First-principles data

compound	space group	system	functional	ionization potential [eV]
geikielite (MgTiO₃)	R3̄, no. 148	(101̄4)-oriented surface	r2SCAN	7.2
CaBiO₂Cl	P2₁/m, no. 11	(001)-oriented surface	r²SCAN+rVV10	6.7